Simulation summary

Within r2SCAN, CsAgCl2 (P4/nmm) is found to have a D_calc of 4.09 g/cm^3, an E_hull (compound itself excluded from the hull) of -7 meV atom⁻¹ and a cohesive energy (E_coh) of 3.01 eV/atom.
Within HSE06, Tl2PbTe2 (R-3m) is found to have a calculated smallest direct gap of 0.93 eV.
Within r2SCAN, delafossite CuCoO2 (R-3m) is found to have a calculated energy band gap of 1.1 eV.
Within PBE, BaHBr (No. 129) is found to have a calculated smallest direct gap of 3.21 eV.
Eu2BeSi3 (No. 69) was studied in r2SCAN, where its net magnetization equals 2.4 μB per atom.
Within HSE06, RbBeSb (No. 194) is found to have a net magnetization of 0.0 μB per atom.
Within r2SCAN, FePO4 (No. 21) is found to have a net magnetization of 0.0 μB per atom.
Within r2SCAN+U, MoF3 (No. 221) is found to have a D_calc of 3.66 g/cm^3. As measured, MoF3 (hexagonal, R-3c) has a density of 4.64 g/cm³ (298 K).